Within DFT-r2SCAN, AgCdF6 in P-1, #2 is found to have an electron density of states mass of 9.1 m_e, an effective density of conduction states at 300 K of 6.9e+20 per cm³, a distance to the next conduction band of its spin of 0.20 eV, a hole mass of 4.5 m_e, a hole density of states mass of 4.2 m_e and an effective density of valence states at 300 K of 2.1e+20 per cm³.